Conduction electrons in cubic IrSb3 (iridium triantimonide) (Im-3) was studied in HSE06 + SOC, where its thermoelectric power (TEP) at 600 K with doping of 1e+18 per cubic centimetre equals -562 μV/K, its thermoelectric power (TEP) at 600 K with doping of 1e+19 per cubic centimetre equals -372 μV/K, its thermoelectric power (TEP) at 600 K with doping of 1e+20 per cubic centimetre equals -225 μV/K and its thermoelectric power (TEP) at 600 K with doping of 1e+21 per cubic centimetre equals -122 μV/K.